DD-RSH-CAM with spin-orbit coupling gives Rb2Se3 (No. 36) a calculated band-gap energy of 2.20 eV.
r²SCAN+rVV10 gives KZnBi (No. 194) a calculated band-gap energy of 0.00 eV.
r²SCAN+D4 predicts that (S3Br3)(AsF6) (No. 1) has a calculated band-gap energy of 2.37 eV.
DFT (r2SCAN) predicts that MgPdCu (No. 62) has a calculated band-gap energy of 0.00 eV.
r²SCAN+rVV10 gives Tl2Bi2S (No. 164) a calculated band-gap energy of 0.00 eV.
r²SCAN+U predicts that LiCoF4 (No. 14) has a calculated band-gap energy of 2.55 eV.
PBE0 gives Mn3CrO6 (No. 206) a calculated band-gap energy of 3.64 eV.
DFT (r2SCAN) gives Ca2Ge2Bi (No. 71) (spin-unpolarized) a calculated band-gap energy of 0.00 eV.
DFT-PBEsol predicts that Ni2BeGaGe (No. 156) has a calculated band-gap energy of 0.00 eV.
DFT (r2SCAN) predicts that KBa2Bi2O7 (No. 107) has a calculated band-gap energy of 0.00 eV.
r²SCAN+U predicts that FeB2O4 (No. 148) has a calculated band-gap energy of 3.25 eV.
PBE+U predicts that NiFe2O4 (No. 160) has a calculated band-gap energy of 1.26 eV.